1. hydrogen-terminated silicon (100)-(2×1) with singly capped dimer atoms and 3.4 × 10¹⁴ cm⁻² of iodine in place of hydrogen, recoil ejection of I from the surface, single trajectory, topmost I bonded to 1 surface Si atom and given 4.355 eV of kinetic energy along the outward normal, 1.18 nm² supercell, T = 0 K: r²SCAN molecular dynamics E_⊥(I) at t = 20.59 fs 3.71 eV, E_⊥(I) at t = 42.59 fs 2.75 eV, E_⊥(I) at t = 71.19 fs 1.74 eV, E_⊥(I) at t = 106.39 fs 0.94 eV, E_⊥(I) at t = 152.59 fs 0.59 eV